Simulation summary

Nb [Im-3m], Au on Nb's site at the 1/2⟨111⟩ screw dislocation, Burgers vector 1/2⟨111⟩, line along ⟨111⟩, one defect per 8.5 Å of line
functional: PBEsol
nearest-neighbor distance of Au in the bulk: 2.85 Å
Löwdin charge of Au in the bulk: 0.64 e

Si [Fd-3m], interstitial Au at the 30° Shockley partial, Burgers vector 1/6⟨112⟩, line along ⟨110⟩, glide plane (111), core structure: glide set, with its core atoms paired along the line, one defect per 15.4 Å of line
functional: r²SCAN
shortest interatomic distance to Au at the core in charge state +1: 2.52 Å
q_Löwdin(Au) at the dislocation core, defect charge q = +1: 0.56 e
core-centre distance of the minimum-energy site, charge +1: 0.5 Å
excess Voronoi volume, in the undecorated dislocation core, of the lowest-energy site for defect charge +1: 3.7 %